{"formula": "Pd₂S₃Se", "sg": "Pc, no. 7", "case": "free-standing 2D crystal, N = 2 layers", "xc": "r2SCAN+rVV10", "average distance from each atom to its closest neighbor [Å]": 2.222, "thickness d from the bottommost to the topmost atom [Å]": 12.98, "mean interlayer spacing ⟨d⟩ [Å]": 7.658}
{"formula": "F₆Hg₂TlW", "sg": "Immm, no. 71", "xc": "HISS", "density of electronic states g(E) within roughly 0.4 eV on either side of the Fermi level [states/eV per atom]": 0.282}
{"formula": "Cu₂PdSe₄", "sg": "Imma, no. 74", "case": "neutral Se(Pd) defect, 28-site supercell", "xc": "r2SCAN", "density of electronic states g(E) within roughly 0.4 eV on either side of the Fermi level [states/eV per atom]": 0.600}
{"formula": "CaMgSn", "sg": "Pnma, no. 62", "case": "Cd(Mg) defect, 25% Cd-doped", "xc": "WC", "density of electronic states g(E) within roughly 0.4 eV on either side of the Fermi level [states/eV per atom]": 0.215}
{"formula": "MgMoO₆Sc₂", "sg": "R3, no. 146", "case": "neutral Mg(Sc) defect (site 1 of 2), pure-element reservoirs, 40-atom supercell", "xc": "HSE06", "remark": "doubtful: it includes the strain energy of another functional's geometry", "formation energy E_f [eV]": 2.7}
{"formula": "palmierite-type O₈Sr₃V₂", "case": "Te(V) defect, 1 out of 4", "xc": "HSE06", "substitutional energy [eV]": 8.0}
{"formula": "AgBaZn₂", "sg": "R3̄m, no. 166", "xc": "HSE03", "density of electronic states g(E) within roughly 0.4 eV on either side of the Fermi level [states/eV per atom]": 0.599}
{"formula": "Cu₂HfPd₅", "sg": "C2/m, no. 12", "case": "neutral V(Pd) defect (next to 4 Hf and 8 Pd), pure-element reservoirs, 32-atom supercell", "xc": "r2SCAN", "formation energy E_f [eV]": 2.1}